{"formula": "magnesium manganese selenide (MgMnSe₂)", "sg": "R3m", "case": "at a temperature of 300 K", "xc": "r²SCAN+rVV10", "median mean free path (MFP) of heat-conducting phonons [nm]": 120, "median heat-carrier speed [km s⁻¹]": 2.2, "median phonon lifetime (heat-carrying modes) [ps]": 58}
{"formula": "calcium titanium oxide (Ca₂TiO₄)", "sg": "Pnma", "xc": "r2SCAN meta-GGA", "dE_g/dT at 300 K [meV/K]": -0.74, "ΔEg(ZPR) [meV]": -562, "Eg(300 K) − Eg(static lattice) [meV]": -675, "Eg(300 K) − Eg(0 K) [meV]": -113, "⟨ε∞⟩": 3.30}
{"formula": "BaI2·2H2O", "sg": "C2/c", "xc": "r2SCAN meta-GGA", "rms displacement of Ba along the a axis at 298 K [angstrom]": 0.155, "√⟨u_b²⟩ of Ba at 298 K [angstrom]": 0.139, "Ba c-axis RMS displacement at 298 K [angstrom]": 0.129, "rms displacement of O along the a axis at 298 K [angstrom]": 0.154, "√⟨u_b²⟩ of O at 298 K [angstrom]": 0.150, "O c-axis RMS displacement at 298 K [angstrom]": 0.159}
{"formula": "chalcopyrite CuGaSe₂", "case": "at a temperature of 300 K", "xc": "r2SCAN meta-GGA", "frequency at which the normalised accumulated lattice thermal conductivity reaches 50% [1/cm]": 27, "frequency at which the normalised accumulated lattice thermal conductivity reaches 90% [1/cm]": 73}